First-principles data

## orthorhombic TaMoCo2 [Pmmm]
MACE-MPA-0 (machine-learned potential) results
lowest optical phonon frequency at Γ (imaginary shown as negative): 60.45 cm^-1